| compound | symmetry | case | functional | result | lab value |
|---|---|---|---|---|---|
| Sn29Si31Bi10 | P3, No. 143 | no spin | DFT (r2SCAN) | computed minimum direct energy gap 0.09 eV | - |
| KCs4S5 | Cm, No. 8 | - | hybrid DFT (HSE06) | computed minimum direct energy gap 2.58 eV; computed fundamental gap including spin–orbit effects 2.58 eV | - |
| CoNi3O4 | R-3m, No. 166 | - | hybrid DFT (HSE06) | computed minimum direct energy gap 4.11 eV; energy above the lowest-energy combination of other phases 11 meV/atom | - |
| GaBa2O3 | P21, No. 4 | - | DFT (r2SCAN) | computed minimum direct energy gap 2.00 eV | - |
| VMg3O4 | P63/mmc, No. 194 | - | hybrid DFT (HSE06) | computed minimum direct energy gap 3.07 eV | - |
| α-bismuth tetratitanate | - | - | r2SCAN+U+rVV10 | computed minimum direct energy gap 3.04 eV | - |
| VAgF7 | Imma, No. 74 | - | DFT (r2SCAN) | computed minimum direct energy gap 1.06 eV | - |
| Ta2TiO7 | P63/mmc, No. 194 | - | r2SCAN+rVV10 | computed minimum direct energy gap 1.25 eV | - |
| YAg2ScO4 | P2/c | - | DFT (r2SCAN) | computed minimum direct energy gap 2.65 eV | - |
| Be4Mg3P4S | R-3m, No. 166 | - | hybrid DFT (HSE06) | computed minimum direct energy gap 3.12 eV | - |
| Ru3Se5F2 | P21, No. 4 | - | r2SCAN+rVV10 | computed minimum direct energy gap 0.34 eV | - |
| ZrO(C2O4) | C2/c | - | r2SCAN+rVV10 | computed minimum direct energy gap 3.37 eV | - |
| Ni2ZnO4 | I41/a, No. 88 | - | r2SCAN+U | computed minimum direct energy gap 0.59 eV | - |
| GaAuSiO5 | Pnma, No. 62 | - | DFT (r2SCAN) | computed minimum direct energy gap 2.75 eV | - |
| Gd3Ga5O12 (gadolinium gallium garnet) | P-3m1, No. 164 | - | hybrid DFT (HSE06) | computed minimum direct energy gap 3.55 eV | Gd3Ga5O12 (garnet, Ia-3d): band gap 5.7 eV (298 K) |
| Al2K24Si2Sb6P6Te | P-3, No. 147 | - | hybrid DFT (HSE06) | computed minimum direct energy gap 0.87 eV | - |
| ThCrS3 | Pnma, No. 62 | - | hybrid DFT (HSE06) | computed minimum direct energy gap 2.10 eV | - |
| AlLiB4C4 | Cmce, No. 64 | - | hybrid DFT (HSE06) | computed minimum direct energy gap 1.86 eV | - |
| TcCu2O3 | C2/m, No. 12 | - | r2SCAN+U | computed minimum direct energy gap 0.91 eV | - |
| ZrScCoO5 | Pbca, No. 61 | - | r2SCAN+U | computed minimum direct energy gap 3.04 eV | - |
| Ni2V2O7 | C2/c | - | hybrid DFT (HSE06) | computed minimum direct energy gap 3.88 eV; density 3.77 g/cc; energy above the lowest-energy combination of other phases 10 meV/atom | - |
| TlCd5O7H6F5 | Pm, No. 6 | - | hybrid DFT (HSE06) | computed minimum direct energy gap 2.42 eV; computed fundamental gap including spin–orbit effects 2.43 eV | - |
| Zr2ScSiP2S12Cl | P-1, No. 2 | - | hybrid DFT (HSE06) | computed minimum direct energy gap 2.74 eV | - |
| Ba2ScSi2O7Br | P4bm | - | hybrid DFT (HSE06) | computed minimum direct energy gap 5.97 eV; density 4.48 g/cc; energy above the lowest-energy combination of other phases 47 meV/atom | - |
| Mo2SiO5 | R-3c | - | DFT (r2SCAN) | computed minimum direct energy gap 0.13 eV | - |
| Ba2PF | Pca21, No. 29 | - | DFT (r2SCAN) | computed minimum direct energy gap 1.76 eV | - |
| VSiO3 | C2/c, No. 15 | - | r2SCAN+U | computed minimum direct energy gap 2.58 eV | - |
| MgInF5 | C2/c | - | hybrid DFT (HSE06) | computed minimum direct energy gap 7.07 eV | - |
| Al2BiSe5 | P1, No. 1 | - | r2SCAN+rVV10 | computed minimum direct energy gap 0.80 eV | - |
| Al2BeTeSe3 | P1, No. 1 | - | hybrid DFT (HSE06) | computed minimum direct energy gap 2.71 eV | - |
| Ta2MgN4 | I-42d, No. 122 | - | DFT (r2SCAN) | computed minimum direct energy gap 1.07 eV | - |
| Os2CaO6 | Pnma, No. 62 | - | hybrid DFT (HSE06) | computed minimum direct energy gap 1.62 eV | - |